{"compound": "Mg8Cd7ZnTe4Se12", "space_group": "P1", "method": "HSEsol", "calculated electronic band gap Eg with SOC included [eV]": 2.16, "crystal density [g/cm³]": 4.64, "energy relative to competing phases [meV atom⁻¹]": 55}
{"compound": "ScNi₆Ge₄", "space_group": "R3̄m", "method": "r2SCAN meta-GGA", "calculated band gap Eg [eV]": 0.00}